Calculated properties

Within r2SCAN+rVV10, a surface O atom (bonded to Mo of the adsorbate; 4.5 Å above the adsorbate-free surface's top heavy atom) beside reacted MoF6 (split into F5MoO (with O from the slab, on Zn) and F (on Zn)) on bare wurtzite ZnO(101̄0) surface (surface coverage 0.75 nm⁻²) (remark: other products may be lower) is found to have an O–Mo bond length to the adsorbate of 1.66 Å.